According to HSE06, Cs2LiIrC6N6 [No. 225] has a calculated electronic band gap of 6.7 eV.
According to r2SCAN, PdZnTeO6 [No. 149] has a calculated electronic band gap of 1.8 eV.
According to HSE06, RhCsO2 [No. 194] has a calculated electronic band gap of 2.8 eV.
According to HSE06, Au3RbCs2 [No. 164] has a calculated electronic band gap of 2.5 eV.
At the r2SCAN+rVV10 level, AgAuHgP2 [Cmcm] shows a calculated electronic band gap of 0.0 eV.
According to HSEsol, SnAg4CaTe4 [No. 99] has a calculated electronic band gap of 0.1 eV.
According to r2SCAN+rVV10, Bi2LaK3 [No. 11] has a calculated electronic band gap of 0.6 eV.
At the evGW0 level, alpha-CdSO4 [Pmn21] shows a calculated electronic band gap of 6.4 eV.
According to HSE06, ZnGeF6 [Fdd2] has a calculated electronic band gap of 7.7 eV.
At the r2SCAN+U level, GaMn2LiO6 [No. 146] shows a calculated electronic band gap of 2.4 eV.
At the r2SCAN level, CrCoNi3B5 [Amm2] shows a calculated electronic band gap of 0.0 eV.
According to DD-r2SCANH with spin-orbit coupling, AuCsO2 [No. 71] has a calculated electronic band gap of 4.7 eV.
According to HSE06, AuBiBaO2 [No. 63] has a calculated electronic band gap of 2.1 eV.
According to PBE, Rh3ReHf3Mg [No. 160] has a calculated electronic band gap of 0.0 eV.
According to r2SCAN, NaPdPtZn3 [P6/mmm] has a calculated electronic band gap of 0.0 eV.
At the GW (G0W0 from HSE06) level, LaLi3Sb2 [No. 164] (start: HSE06) shows a calculated electronic band gap of 0.6 eV.
According to HSE06, SnIrZrLi [No. 186] has a calculated electronic band gap of 0.0 eV.
At the HSE06 level, IrSbP [No. 14] shows a calculated electronic band gap of 1.5 eV.
At the HSE06 level, bismuth pentafluoride [No. 87] shows a calculated electronic band gap of 4.1 eV.
According to HSE06, CaPoF6 [No. 84] has a calculated electronic band gap of 6.3 eV.
According to HSE06, MgTh2C2Cl2 [No. 166] has a calculated electronic band gap of 1.8 eV.
At the HSE06 level, potassium tetrafluoromanganate(III) [No. 43] shows a calculated electronic band gap of 4.6 eV.
According to HSE06, FeTc3O12 [R-3c] has a calculated electronic band gap of 3.9 eV.
At the r2SCAN level, ordered FeGa0.5Al1.5 [No. 99] shows a calculated electronic band gap of 0.0 eV.